The etch step (*O)2SiCl2 + HCl(g) → (*O)SiCl3 + *OH (HCl breaking the Si-O back bond) on hydroxylated α-quartz SiO2(0001) (9.7 geminal silanols/nm²) (simulation box with 1.44 nm² in-plane area) was studied in RPBE//r2SCAN+rVV10 (remark: not checked against measurements), where its adsorption energy E_ads before reaction (negative = exothermic) equals 0.05 eV, its relative energy of the product (separated reactants = 0) equals 1.20 eV and its energy change on forming the product from the separated reactants at the most favourable site identified equals 0.59 eV.